Computed values

With HSE06 ΔSCF on r2SCAN+rVV10 geometries, we obtain for a surface Zr atom (bonded to 6 O, and to Br of the adsorbate; 1.5 Å below the adsorbate-free surface's top heavy atom; one of 2 alike) beside intact adsorbed HfBr4 on hydroxylated (-111) face of monoclinic-phase ZrO₂ bearing 4.5 bridging OH groups per square nanometer (adsorbed at an areal density of 0.75/nm²) (remark: its lab check passed, but had no case like this; its calibration, in a metal, may not carry over; a bond of the surface opens; less sure for a transition metal in a compound) a Zr 3d5/2 BE (vs. E_vac of the adsorbate-free surface, one-point calibration to experiment) of 186.24 eV.

With PBEsol ΔSCF on r2SCAN+rVV10 geometries, we obtain for a Zr atom (in Cl3Zr; bonded to 3 Cl, and to 3 O of the surface) of the adsorbed product of the step O-H* + ZrCl4 → O-ZrCl3* + HCl on (010) β-Ga₂O₃ hydroxylated to 5.8 bridging and 5.8 terminal OH/nm² (adsorbed at an areal density of 0.73/nm²) (remark: its lab check passed, but had no case like this; its calibration, in a metal, may not carry over; the product may have lower forms; less sure for a transition metal in a compound) a Zr 3d5/2 BE (vs. E_vac of the adsorbate-free surface, one-point calibration to experiment) of 186.98 eV.